* adsorbed HI on Mo(321) with preadsorbed I at 5.4 atoms/nm², cell cross-section 1.11 nm^2: rev-vdW-DF2 I-H bond length within the adsorbate 1.64 Å